Calculated properties

When the gas-phase reaction CH3Cl → CH3 + Cl is calculated with PBE0-D3(BJ), the C-Cl distance to the leaving ligand in the reactant is 1.774 Å, the total Wiberg-Mayer bond order to the leaving ligand is 1.01, the relaxed force constant of the bond that breaks is 321 N/m, the Bader charge on the leaving ligand in the reactant is -0.28 e and the electronic dissociation energy to unrelaxed fragments is 393 kJ/mol. When the gas-phase reaction CF3Cl → CF3 + Cl is calculated with PBE0-D3(BJ), the C-Cl distance to the leaving ligand in the reactant is 1.755 Å, the total Wiberg-Mayer bond order to the leaving ligand is 1.00, the relaxed force constant of the bond that breaks is 315 N/m, the Bader charge on the leaving ligand in the reactant is -0.15 e and the electronic dissociation energy to unrelaxed fragments is 367 kJ/mol.